First-principles data

compound, space group, system, theory, remark, result
orthorhombic intermetallic Ni3Al2, Fdd2, "Co atom occupying a Ni lattice site (Co_Ni) (site 1 of 2), 1 of 18 replaced", HSE12s, "doubtful: the run may have ended in a false, metastable or unconverged electronic or spin state", density of states within about 0.4 eV of the Fermi energy 0.360 states/eV per atom
cubic RuFeIrSi (ruthenium iron iridium silicide), F-43m, "Au atom occupying a Ru lattice site (Au_Ru), x_Au = 12.5%", PBEsol, -, density of states within about 0.4 eV of the Fermi energy 0.782 states/eV per atom; spin polarisation near the Fermi level -53.10 %; net spin magnetisation per cell 31.64 μB; maximum spin magnetic moment on a single atom 2.966 μB
WAl4, P1, "Fe substituting for Al (site 5 of 7), 1 in 24", r2SCAN+rVV10, -, density of states within about 0.4 eV of the Fermi energy 0.314 states/eV per atom; spin polarisation near the Fermi level 1.66 %; net spin magnetisation per cell 3.154 μB; maximum spin magnetic moment on a single atom 2.840 μB
Mg2Cu3P, P63/mmc, -, PBEsol, -, density of states within about 0.4 eV of the Fermi energy 0.232 states/eV per atom